## Ra3SrCa2Se3Te3 (Cm)
hybrid DFT (HSE06) results
remark: doubtful: it includes the strain energy of another functional's geometry
mixing energy relative to RaSrSeTe and RaCaSeTe in the R3m structure: 3.454 meV per atom